Relaxed structures from a DFT study of the recoil ejection of HfCl from the surface of initially bare monoclinic HfO2(-111), then modified (O replaced by 2 Cl: 0.8 per nm²)

They can include metastable forms, forms that only their symmetry keeps from distorting, and reference structures, such as a clean host or a free molecule. Many lattices were held, and may come from another functional. Learned potentials proposed many of the starting structures, and made any amorphous part.

A slab (2 Cl, 36 Hf and 71 O atoms), relaxed in PBEsol with the first 36 atoms held:
109
Lattice="11.8704 0 0 -4.9449 11.0328 0 0 0 23.6" pbc="T T F"
O 7.925 3.174 2
O 2.319 6.852 2
O -3.286 10.529 2
O 10.59 0.415 2.448
O 4.985 4.093 2.448
O -0.62 7.771 2.448
O 4.385 0.5 2.553
O -1.22 4.177 2.553
O 5.045 7.855 2.553
O 8.164 0.628 2.949
Hf 9.442 2.306 2.904
O 2.559 4.306 2.949
Hf 3.837 5.984 2.904
O -3.046 7.983 2.949
Hf -1.768 9.662 2.904
O 1.771 1.988 3.135
O 8.036 5.665 3.135
O 2.431 9.343 3.135
Hf 3.791 2.556 3.16
Hf -1.815 6.234 3.16
Hf 4.451 9.911 3.16
Hf 6.25 0.095 3.445
Hf 0.579 0.316 3.425
Hf 0.645 3.773 3.445
Hf 6.844 3.994 3.425
Hf 6.91 7.45 3.445
Hf 1.239 7.671 3.425
O 5.826 2.099 3.943
O 0.221 5.776 3.943
O 6.486 9.454 3.943
O -0.571 2.208 4.154
O 5.695 5.886 4.154
O 0.089 9.564 4.154
O 8.513 3.061 4.492
O 2.908 6.738 4.492
O -2.697 10.416 4.492
O 3.736 2.878 5.121
O -1.872 6.581 5.124
O 4.395 10.25 5.115
O 6.629 0.177 5.493
O 1.03 3.864 5.483
O 7.298 7.533 5.489
O 0.219 0.263 5.718
O 6.499 3.946 5.718
O 0.892 7.633 5.722
Hf 5.486 2.021 6.011
Hf -0.128 5.709 6.006
Hf 6.159 9.372 6.021
O 4.22 0.426 6.229
O -1.392 4.112 6.166
O 4.878 7.778 6.165
Hf -0.275 2.248 6.259
Hf 5.985 5.922 6.254
Hf 0.356 9.617 6.301
Hf 8.543 3.55 6.486
Hf 2.942 7.197 6.452
Hf -2.699 10.883 6.486
O 9.657 1.676 6.582
O 4.038 5.353 6.552
O -1.563 9.037 6.562
Hf 8.385 0.1 6.704
Hf 2.762 3.757 6.722
Hf -2.847 7.46 6.753
O 1.765 1.839 7.011
O 8.034 5.524 7.031
O 2.418 9.186 7.032
O 7.229 1.925 7.245
O 1.624 5.609 7.243
O -3.979 9.282 7.257
O 4.531 2.918 7.593
O -1.089 6.574 7.601
O 5.112 10.187 7.585
O -0.222 2.814 8.233
O 6.018 6.408 8.252
O 0.437 10.055 8.37
O 8.817 3.57 8.589
O 3.238 7.27 8.559
O -2.355 10.935 8.587
O 2.431 3.696 8.787
O -3.199 7.374 8.828
O 3.08 11.022 8.791
O 0.141 0.157 9.24
Hf 2.189 9.048 9.156
Hf 1.379 1.786 9.316
Hf 7.598 1.995 9.286
Hf 7.702 5.464 9.303
Hf 2.024 5.682 9.282
Hf -3.576 9.391 9.407
Hf 4.491 3.252 9.544
Hf 5.132 10.602 9.531
O 6.505 3.779 9.618
Hf -1.101 6.896 9.552
O 0.945 7.485 9.608
O 5.684 1.434 9.773
Hf -1.19 3.494 9.813
O 0.136 5.154 9.818
Hf 5.122 7.162 9.839
O 6.37 8.874 9.838
Hf -0.707 10.888 9.837
O -1.526 8.869 9.951
O 9.478 1.597 10.136
O 3.897 5.306 10.144
O 3.294 1.759 10.193
O 3.94 9.021 10.237
O -2.312 5.356 10.253
O 0.279 2.565 10.726
O 6.616 6.282 10.729
Cl 1.114 9.969 11.374
Cl -2.998 10.599 11.571

A slab (2 Cl, 36 Hf and 71 O atoms), relaxed in RPBE with the first 36 atoms held:
109
Lattice="11.8704 0 0 -4.9449 11.0328 0 0 0 23.6" pbc="T T F"
O 7.925 3.174 2
O 2.319 6.852 2
O -3.286 10.529 2
O 10.59 0.415 2.448
O 4.985 4.093 2.448
O -0.62 7.771 2.448
O 4.385 0.5 2.553
O -1.22 4.177 2.553
O 5.045 7.855 2.553
O 8.164 0.628 2.949
Hf 9.442 2.306 2.904
O 2.559 4.306 2.949
Hf 3.837 5.984 2.904
O -3.046 7.983 2.949
Hf -1.768 9.662 2.904
O 1.771 1.988 3.135
O 8.036 5.665 3.135
O 2.431 9.343 3.135
Hf 3.791 2.556 3.16
Hf -1.815 6.234 3.16
Hf 4.451 9.911 3.16
Hf 6.25 0.095 3.445
Hf 0.579 0.316 3.425
Hf 0.645 3.773 3.445
Hf 6.844 3.994 3.425
Hf 6.91 7.45 3.445
Hf 1.239 7.671 3.425
O 5.826 2.099 3.943
O 0.221 5.776 3.943
O 6.486 9.454 3.943
O -0.571 2.208 4.154
O 5.695 5.886 4.154
O 0.089 9.564 4.154
O 8.513 3.061 4.492
O 2.908 6.738 4.492
O -2.697 10.416 4.492
O 3.724 2.864 5.166
O -1.879 6.583 5.168
O 4.383 10.246 5.155
O 6.634 0.177 5.534
O 1.039 3.864 5.528
O 7.302 7.536 5.534
O 0.217 0.261 5.775
O 6.495 3.942 5.775
O 0.892 7.629 5.776
Hf 5.483 2.026 6.069
Hf -0.138 5.719 6.063
Hf 6.159 9.379 6.078
O -1.396 4.107 6.239
O 4.874 7.773 6.249
O 4.217 0.419 6.326
Hf -0.273 2.255 6.335
Hf 5.986 5.927 6.33
Hf 0.362 9.618 6.368
Hf 8.533 3.534 6.545
Hf 2.932 7.172 6.505
O 9.652 1.668 6.627
O 4.031 5.336 6.584
O -1.56 9.024 6.621
Hf -2.706 10.855 6.559
Hf 8.388 0.077 6.788
Hf 2.764 3.729 6.811
Hf -2.854 7.442 6.852
O 1.761 1.819 7.11
O 8.028 5.52 7.116
O 2.407 9.174 7.129
O 7.216 1.908 7.351
O 1.609 5.591 7.353
O -3.991 9.271 7.361
O 4.555 2.911 7.717
O -1.076 6.566 7.723
O 5.13 10.183 7.696
O -0.251 2.777 8.372
O 5.98 6.334 8.399
O 0.423 10.019 8.508
O 8.807 3.565 8.698
O 3.232 7.253 8.662
O -2.36 10.91 8.75
O 2.44 3.673 8.918
O 3.086 11.006 8.922
O -3.201 7.366 8.973
Hf 2.184 9.023 9.303
Hf 7.599 1.986 9.437
Hf 2.013 5.667 9.435
O 0.129 0.153 9.451
Hf 1.371 1.784 9.492
Hf 7.685 5.451 9.485
Hf -3.586 9.383 9.628
Hf 4.483 3.216 9.713
Hf -1.114 6.88 9.717
Hf 5.117 10.575 9.689
O 0.946 7.476 9.822
O 5.679 1.403 9.917
O 6.503 3.758 9.868
Hf -1.205 3.47 9.993
O 0.125 5.136 9.988
Hf 5.101 7.126 10.021
O 6.341 8.846 9.983
Hf -0.687 10.849 10.013
O -1.528 8.849 10.194
O 9.444 1.594 10.36
O 3.28 1.731 10.431
O 3.853 5.298 10.374
O 3.908 8.994 10.445
O -2.331 5.338 10.472
O 0.29 2.571 10.927
O 6.622 6.287 10.935
Cl 1.104 9.984 11.639
Cl -3.167 10.435 11.905
